Simulation summary

BaPbTi2O6 [I4mm, No. 107] was studied in GGA-PBEsol, where its volume equals 12.7 Å³/atom.
Within r²SCAN, GeSi7C8 [P3m1] is found to have a lowest optical phonon at the zone centre (negative if imaginary) of 99.98 cm⁻¹, a mean electronic relative permittivity of 6.731, a long-wavelength refractive index (mean over directions) of 2.594 and a birefringence (extraordinary less ordinary index) of 0.054.
Y2Sc2GaN5 [C2/m, No. 12] was studied in PET-OMAD-S (machine-learned potential) (remark: without LO-TO splitting), where its highest zone-center phonon equals 638 cm-1.
Within r²SCAN, wurtzite cadmium telluride [P63mc, No. 186] (optimized starting from the Cmc2_1 phase) is found to have a formation energy of -0.56 eV/atom. Measurements on CdTe (zincblende, F-43m) find a formation enthalpy of -22.1 kcal/mol.
YScInN3 [P3m1, No. 156] (+3.6% shear, axes [11-20] and [0001]) was studied in r²SCAN, where its lowest optical phonon at the zone centre (negative if imaginary) equals 98.10 cm⁻¹.
ordered Hg0.25Zn0.75S0.75Se0.25 [P3m1, No. 156] ([1-100] axis strained uniaxially by +3%) was studied in GGA-PBEsol, where its volume equals 21.7 Å³/atom.
Within GGA-PBE, Sm4Fe5Ni3 [P63/mmc] is found to have a lattice constant a of 5.243 Å and a lattice constant c of 16.59 Å.
Within GGA-PBE, LuTiO3Cl [C2/m] (-0.8% biaxial strain in the (010) plane) is found to have a volume of 14.5 Å³/atom.